Computed values

Q: What does rVV10 give for GaCl (Cmcm) (-0.8% uniaxial strain along [001])?
A: The average volume per atom is 26 Å^3/atom.

Q: What does r2SCAN+SOC give for YZnGa5 (P4/mmm)?
A: The average volume per atom is 19 Å^3/atom.

Q: What does r2SCAN+rVV10 give for HgZn4S2Se3 (R3m)?
A: The average volume per atom is 22 Å^3/atom.

Task: estimate the HSE06 result for CoRhMo<sub>2</sub> (Pmmm) (+3.6% uniaxial strain along [001]).
Answer: computed band gap 0.0 eV

Task: estimate the HSE06 result for Ti<sub>2</sub>ZrO (Cmmm).
Answer: average volume per atom 15 Å^3/atom

Task: estimate the HSE06 result for Pd<sub>2</sub>Zr (I4/mmm).
Answer: D(E) averaged from about 0.2 eV below to about 0.2 eV above E<sub>F</sub> 0.493 states/eV per atom and mean Fermi velocity ⟨v<sub>F</sub>⟩ 4.362 10⁵ m/s

Q: What does PBEsol give for Hg<sub>2</sub>BeMgTe<sub>4</sub> (I-42m)?
A: The average volume per atom is 31 Å^3/atom.

Q: What does LDA give for BiSc<sub>3</sub>Se<sub>4</sub>Cl<sub>4</sub> (Cm)?
A: The effective mass of electrons is 0.93 m_0.

Task: estimate the SevenNet-l3i5 (machine-learned potential) result for Ti2RhPtSi2 (P-6m2) (remark: doubtful: it relaxed to a cell whose proportions differ from the given one's by over 8%).
Answer: enthalpy of formation -0.9 eV per atom

Task: estimate the optB88-vdW result for Au<sub>4</sub>S<sub>4</sub>IBr<sub>3</sub> (P1) (remark: doubtful).
Answer: harmonic average of the effective mass of holes over crystal directions 1.804 m_0

Task: estimate the r2SCAN+SOC result for InScLuF<sub>7</sub> (Amm2).
Answer: effective mass of electrons 1.21 m_0

Q: What does HSE06 give for Al<sub>2</sub>Pt<sub>2</sub>AgLa (Cccm) (remark: doubtful)?
A: The D(E) averaged from about 0.4 eV below to about 0.4 eV above E<sub>F</sub> is 0.430 states/eV per atom.